First-principles data

The reaction O-H* + MoO2Cl2 → O-MoO2Cl* + HCl at a full inhibitor layer of 1,3-diisopropylimidazol-2-ylidene (bound by IiPr + H* → C9H17N2*; 0.7 per nm²) on a-SiO2 with a surface OH coverage of 4.1 per nm² (1.45 nm² cell) was studied in rev-vdW-DF2//r2SCAN+rVV10 (remark: not checked against measurements; from a constrained structure, not a true saddle; one patch of a glass that a learned potential made; the slab has a lower form), where its transition-state energy (relative to the separated reactants) equals -0.46 eV and its activation barrier (from the adsorbed state) equals 0.84 eV.